crystal	symmetry	case	functional	remark	result
VMoF6	R-3, no. 148	under uniaxial strain of +2.25% in the [11-20] direction	MACE-MPA-0 (machine-learned potential)	-	volume 14 Å³ per atom
Ag3Au3O4	R-3m	-	LDA	-	volume 15 Å³ per atom
CoPdB2	Amm2, no. 38	-	r²SCAN	without LO-TO splitting	highest zone-center phonon frequency 760 cm⁻¹
anti-Ruddlesden–Popper Ca4As2O	I4/mmm	on the lattice of Ca4P2O	DD-RSH-CAM	-	calculated smallest direct gap 2.364 eV